Simulation summary

Q: What does ωB97X-D3(BJ) give for gaseous Ru(EtCp)(CO)⁻ (triplet, anion of: carbonyl(ethylcyclopentadienyl)ruthenium)?
A: The ZPVE is 4.015 eV.

Q: What does r²SCAN give for an In atom (bonded to 6 O; 3.88 Å from the defect) at an O vacancy holding one H (charge +1; as H on metal; the missing O was bonded to 1 In, 1 Ga and 1 Zn; nearest metals Zn at 2.0 Å, Ga at 2.0 Å, In at 2.5 Å, Ga at 2.7 Å and Ga at 3.1 Å) in amorphous InGaZnO4 (remark: not checked against measurements; a learned potential made the glass; without the cell's charged background, about 0.2 eV higher per unit of positive charge; with the core hole its sign may differ)?
A: The In 1s XPS binding energy shift (initial-state approximation) referenced to the mean of all In sites in the defect-free film is -0.05 eV and the initial-state chemical shift of the In 1s XPS binding energy from the same atom's defect-free value is 0.04 eV.

Q: What does PBEsol ΔSCF on HSE06 geometries give for a Ge atom (bonded to 2 Si at 2.42 to 2.53 Å and 1 Ge at 2.47 Å; 2.0 Å from the defect's centre; 6.3 Å into the Si0.75Ge0.25 from the interface) at a Si vacancy (charge 0; 4.5 Å into the Si0.75Ge0.25 from the interface) in a stack of SiO2 on Si0.75Ge0.25(110) strained to Si (remark: atoms' shifts narrowly missed their lab check; one small model of the interface)?
A: The ΔE_B(Ge 2p) relative to the same atom in the defect-free system is -0.03 eV, the initial-state component of the Ge 2p CLS vs. the same atom in the defect-free cell is 0.15 eV and the final-state contribution to the Ge 2p core-level shift relative to the same atom without the defect is -0.18 eV.

Task: estimate the rev-vdW-DF2//r2SCAN+rVV10 result for MoOCl4 on Si(100)-(2×1) where every dimer carries one OH on one atom and one H on the other, the OH always on the same side of the row (coverage 0.85 per nm², reacted: split into MoCl4 (on O) and O (on Si), 1 Mo-O bond opened) (remark: not checked against measurements; other products may be lower).
Answer: adsorption energy with surface reaction, referenced to the gas-phase molecule (exothermic negative) -2.28 eV

Q: What does BEEF-vdW on rescaled rev-vdW-DF2 geometries give for Sn substituting for one Si atom at a depth of 2.5 Å in Si-terminated tetragonal WSi2(112) (remark: the same calculation in rev-vdW-DF2 missed its lab check on pure metals)?
A: The formation energy of substitutional Sn on the Si site (relative to bulk solid α-Sn and Si) is 2.51 eV and the segregation energy E_seg with respect to the same type of site at a depth of 4.4 Å (negative if this site is favoured) is 0.29 eV.

Q: What does r2SCAN+rVV10 give for HfO2 (monoclinic, P21/c) (lattice-matched to the polar phase's (001) plane under +2% biaxial strain, in its own preferred orientation by energy) (remark: not checked against measurements)?
A: The average low-frequency dielectric constant at constant strain is 17.2, the static permittivity normal to the film at fixed strain, with its long axis in the film's plane and its twofold axis in the film's plane is 19.7, the orientationally averaged ε_∞ is 4.56, the lowest eigenvalue of the clamped static dielectric tensor is 14.4, the intermediate principal static dielectric constant (strain-clamped) is 17.5 and the largest principal static relative permittivity ε^S is 19.8.

Task: estimate the rev-vdW-DF2//r2SCAN+rVV10 result for the etch step CF3I(g) → CF3 (on 1 O and 1 Zr) + I (on 2 Zr) (CF3I breaking its C-I bond) on adsorbate-free monoclinic ZrO2(-111) (cell area 1.33 nm²) (remark: not checked against measurements).
Answer: forward barrier from the adsorbed state 1.76 eV, ΔE‡ measured from the separated reactants 1.18 eV, activation energy of the reverse reaction 3.72 eV and overall energy barrier (largest rise from any state to a later one) 1.76 eV

Q: What does PBE0-D3(BJ)//ωB97X-D3(BJ) give for the reaction YCl3(AsH3)(g) + e⁻ → YCl2(AsH3)⁻(g) + Cl(g) (remark: not checked against measurements; a ground state's spin is unsure)?
A: The thermochemical reaction threshold ΔE(0 K) is 4.51 eV.

Task: estimate the r2SCAN+rVV10 with HSE06 band edges result for Sc on Ge's site in α-GeTe (R3m) (in the growth that favours it most, with chemical potentials relative to the elements of -3.48 eV for Sc and 0 eV for Ge) (remark: not checked against measurements).
Answer: defect formation energy at the valence band maximum (q = +1) 0.54 eV and E_form (E_F at midgap) 0.90 eV

Task: estimate the rev-vdW-DF2 result for Ti(CH3CH(CH3)OH)(CH3CH(CH3)O)3(NH2) adsorbed on N/Ti-terminated TiN(100).
Answer: maximum C–O bond distance in the adsorbate 1.44 Å and length of the Ti–N bond in the adsorbed state 2.16 Å

Q: What does r²SCAN give for zinc blende AlN doped with 50% Cr on the cation sites (fully relaxed, single Al24Cr24N48 SQS) (remark: not checked against measurements; an electronic state is unsure)?
A: The a-axis lattice parameter is 4.421 Å.

Task: estimate the r2SCAN-D4/SMD//B3LYP-D4 with no outer waters result for the aqueous equilibrium [Sb(OH)3] + C2H2O4 ⇌ [Sb(C2O4)(OH)(H2O)] + H2O (ligand, in any protonation state: oxalate) (remark: not checked against measurements, and ωB97M-V/SMD's mean absolute error on binding constants is 8.1 log units).
Answer: log10 equilibrium constant (25 °C) 5.1

Task: estimate the r2SCAN with HSE06 band edges result for a molybdenum dopant on a hafnium site (Mo_Hf) in zircon-type hafnium silicate (remark: less sure for a partly filled d or f shell; the host's gap may be too narrow).
Answer: (+2/+1) charge transition level above the VBM 1.95 eV, (+2/+1) charge transition level below the CBM 5.30 eV, (+1/0) charge transition level above the VBM 3.11 eV, (+1/0) charge transition level below the CBM 4.13 eV, (0/-1) charge transition level above the VBM 4.40 eV and (0/-1) charge transition level below the CBM 2.84 eV

Q: What does rev-vdW-DF2 give for indiffusion of atomic phosphorus at the nickel/silicon-terminated NiSi(111) surface (axes b < a < c, 1.3 P atoms/nm², from its most stable site on the surface to that up to 2.15 Å deep) (remark: not checked against measurements; the saddle leads to a state with a displaced host atom)?
A: The frequency prefactor evaluated at 300 °C is 2.8e+12 s⁻¹.

Q: What does r2SCAN ΔSCF on r2SCAN+rVV10 geometries give for a surface O atom (bonded to 2 Al, and to Ti of the adsorbate; accepting an H bond from O; level with the adsorbate-free surface's top heavy atom) beside the adsorbed product of the step O-H* + O-TiCl3* → (O)2TiCl2* + HCl (earlier: TiCl4 binds at O-H and loses Cl as HCl) on hydroxylated α-Al2O3(0001) termination with 15.3 μ-OH/nm² (adsorbed at an areal density of 0.73/nm²) (remark: its lab check passed, but had no case like this; the product may have lower forms)?
A: The binding energy E_b of the oxygen 1s level with respect to the vacuum level of the surface without adsorbates (calibrated to one measured line) is 534.39 eV, the ΔBE(O 1s) vs. the substrate peak is 0.15 eV, the O 1s XPS shift due to initial-state effects, measured from the substrate's own peak is 0.59 eV and the screening component of the substrate-referenced oxygen 1s binding-energy shift is -0.44 eV.

Q: What does PBEsol + dilute-defect thermodynamics give for interstitial aluminum (Al_i) in Ru2Al3 (I4/mmm) (Al-Al dumbbell on the Al site, approximately along ⟨010⟩) (remark: not checked against measurements; uses lower magnetic states in which it wasn't relaxed)?
A: The apparent activation energy of defect formation at 300 °C in the perfectly stoichiometric compound is 5.14 eV, the Arrhenius formation energy at 300 °C in Al-rich material (0.2 at.% excess Al) is 4.40 eV and the Arrhenius formation energy at 300 °C in Ru-rich material (0.2 at.% excess Ru) is 5.88 eV.

Q: What does scalar-relativistic r2SCAN give for an isolated pair of neutral Ru and Tl atoms (lowest electronic state found)?
A: The HOMO eigenvalue at an interatomic distance of 0.4 Å is -3.95 eV, the HOMO eigenvalue at an interatomic distance of 0.45 Å is -3.95 eV, the HOMO eigenvalue at an interatomic distance of 0.5 Å is -4.87 eV, the HOMO eigenvalue at an interatomic distance of 0.6 Å is -5.15 eV, the HOMO eigenvalue at an interatomic distance of 0.7 Å is -5.26 eV and the HOMO eigenvalue at an interatomic distance of 0.8 Å is -5.36 eV.

Q: What does r2SCAN+rVV10//rev-vdW-DF2 give for Mo((CH3)3CN)2(N(CH3)2)2 adsorbed on Si-terminated hexagonal MoSi2(10-11) (remark: the same calculation in rev-vdW-DF2 missed its lab check; some starts fell apart, so it may be short-lived)?
A: The E_ad (negative = bound) is -2.81 eV and the formation energy (reference phases: Mo(s), CH4(g), NH3(g), H2(g)) is 9.19 eV.

Q: What does rev-vdW-DF2 give for BH2OC(CH3)(CHC(CH3)(O))* → acac* + BH2* on Ru(10-15) (acac: acetylacetonate)?
A: The B-O bond length in the transition state (breaking bond) is 1.97 Å, the magnitude of the TS imaginary frequency with the slab atoms held fixed is 280 cm-1, the net Bader charge of the adsorbate at the transition state is -0.86 e and the ZPE correction to the forward barrier is -0.09 eV.

Q: What does ωB97M-V//PBE0-D3(BJ) give for the gas-phase reaction Sc(OEt)3 + H2O → Sc(OH)(OEt)2 + EtOH (remark: not checked against measurements; the saddle lies below the separated products; the reactants first form a complex; the barrier from the reactants' complex may be much higher)?
A: The ΔH^‡ at 298 K for one step, referenced to isolated reactants is -70.3 kJ/mol, the single-step Gibbs energy of the transition state relative to separated reactants at 298 K and 1 bar is -18 kJ/mol, the single-step Gibbs energy of the transition state relative to separated reactants at 500 K and 1 bar is 18 kJ/mol and the single-step Gibbs energy of the transition state relative to separated reactants at 700 K and 1 bar is 53 kJ/mol.

Q: What does r2SCAN+rVV10 give for the reaction Si-N + H2 → Si-H + H-N of one molecule with one Si-N bond in Si-rich hydrogenated amorphous silicon nitride (a-SiN:H, 13 at.% H, Si52N56H16 supercell) (at the TS geometry, for one 1.71 Å bond chosen as representative, with 4 N around the Si under attack and 3 Si around the leaving N, at 105° and 117° to the bond) (remark: the glass is a bond-switching model; other bonds change too; the attacked bond doesn't fully break)?
A: The Bader charge on the attacked Si atom is 3.06 e, the partial charge (Bader) on the leaving N is -2.13 e, the net atomic charge of the molecule's attacking H from Bader analysis is -0.55 e and the net Bader charge on the transferring H is 0.36 e.

Task: estimate the PBEsol result for a single Fe adatom on a WSe2 monolayer (prior to any reaction with the substrate) (remark: the same calculation in r2SCAN+rVV10 missed its lab check).
Answer: energy required to remove the adatom from the surface to vacuum as a free atom 2.13 eV

Task: estimate the r²SCAN result for W on Cu's site in Cu (Fm-3m) (108-site supercell).
Answer: μ(W) 0.00 Bohr magnetons

Task: estimate the ωB97X-D3(BJ) result for gaseous Hf(CH3CH(CH3)O)3(OSiH3).
Answer: permanent electric dipole moment (μ) 3.07 D

Q: What does B3LYP-D4/C-PCM give for the second transition state in the aqueous cleavage of the Si-O bond of Si(OSiH3)2(NH2)-OSiH3 (a cluster model of silicon oxynitride) by water (3 further explicit waters, in pure water, associative path; at this point: Si-O breaks and H transfer)?
A: The Si–O distance to the leaving group is 2.658 Å and the magnitude of the imaginary wavenumber is 117 cm-1.

Task: estimate the r²SCAN result for a free-standing 0.62 nm thick (111) film of nickel disilicide (NiSi2) (Fm-3m) (atomic layers: 6, termination: Si on Ni (both surfaces), as-cut outer layer spacing: 0.78 Å, adsorbate: H (ordered, top surface), coverage: 8 atoms/nm², temperature: 300 K, current direction: [1-21]) (remark: not checked against measurements; magnetic here, unlike the bulk, perhaps spuriously; for the clean film: a slightly lower magnetic state may exist).
Answer: ballistic conductance ratio G/G_clean (same crystallographic direction) 0.864

Task: estimate the r2SCAN on r2SCAN+rVV10 geometries result for Sc in place of Hf at the 180° domain wall on (010) in polar orthorhombic (Pca21) Hf0.5Zr0.5O2 (with the tetragonal pattern reversed and the polar layers in register, which is locally Pbca, cations ordered in planes that alternate along c, charge -1, defect at (0, 0, 0) of the non-polar parent's cell, one defect per 53 Å² of wall, wall moving with oxygen crossing the cation plane) (remark: not checked against measurements).
Answer: barrier to domain-wall motion in the defect-free reference, same wall area 0.774 eV

Task: estimate the transition-state theory on r2SCAN+rVV10 result for the reaction HfCp(NMe2)3 → Hf(C5H5)(NMe2)2* + NMe2* (HfCp(NMe2)3 = (cyclopentadienyl)tris(dimethylamido)hafnium) at a full inhibitor layer of methanesulfonic acid (bound by MeSO3H → CH3SO3* + ½ H2; 6.1 per nm²), less one molecule per cell, on bare W(110) surface (in-plane cell area 1.48 nm², pressure of the gas 10 Pa) (remark: not checked against measurements; a lower path may exist; from a constrained structure, not a true saddle; the inhibitors move aside, over an unknown barrier; with estimated vibrations).
Answer: log10 of the frequency factor for reaction of the adsorbed molecule in s⁻¹ at 250 °C 8.2 and lg(k/s⁻¹) for the reaction starting from the adsorbed state, 250 °C -49.4

Task: estimate the r²SCAN result for the sulfur–arsenic complex (S_O–As_Si) in alpha-quartz silica (charge state -1) (remark: such values missed their lab check).
Answer: initial-state chemical shift of the oxygen 1s binding energy, referenced to the perfect host, for the atom with the 3rd highest value among 3 distinct kinds located 2.2 Å from the centre of the defect -2.47 eV, initial-state ΔE_B(O 1s) w.r.t. perfect crystal (one atom at r = 2.2 Å from defect center, 2nd highest value of 3 site types at this r) -2.29 eV, initial-state O 1s core-level binding-energy shift relative to the perfect crystal (single atom 2.2 Å from the defect center, highest value among 3 inequivalent sites at that distance) -1.37 eV, initial-state chemical shift of the oxygen 1s binding energy for one atom 3.4 Å from the centre of the defect, referenced to the perfect lattice -0.93 eV, initial-state chemical shift of the oxygen 1s binding energy for one atom 3.5 Å from the centre of the defect, referenced to the perfect lattice -0.96 eV and initial-state chemical shift of the oxygen 1s binding energy for one atom 3.6 Å from the centre of the defect, referenced to the perfect lattice -0.80 eV

Q: What does detailed balance with unit sticking on optB88-vdW//rev-vdW-DF2 give for SiH3I on a C54 TiSi2(131) surface terminated by both Si and Ti atoms (indexed with a < b < c) (remark: the same calculation in rev-vdW-DF2 missed its lab check on binding energies; some starts fell apart, so it may be short-lived)?
A: The lg(k_des/s⁻¹) at T = 200 °C is -1.0, the lg(k_des/s⁻¹) at T = 300 °C is 2.0 and the lg(k_des/s⁻¹) at T = 400 °C is 4.1.

Q: What does TASK on r2SCAN+rVV10 geometries give for tetragonal-phase (P4mm) PbTiO3(001) with RuO2-terminated SrRuO3(001) top and bottom contacts shorted together (17 cation planes thick, ending in PbO, cubic perovskite SrRuO3 strained to fit the film, abrupt single-domain model, with Sr in place of all the outermost cations at its top interface) (remark: not checked against measurements; carriers spilled into the film in r2SCAN+rVV10, so barriers and fields reflect a pinned band edge, not the interface; sensitive to spin; a band edge is near the Fermi level in r2SCAN+rVV10, so carriers may spill into the film; such voltages were far off in lab checks, mostly with the wrong sign)?
A: The built-in potential at zero displacement field (top minus bottom electron barrier) is -0.03 V.

Q: What does r²SCAN give for interstitial magnesium (Mg_i) in α-silicon nitride?
A: The d_min(Mg–N), q = 0 is 2.13 Å.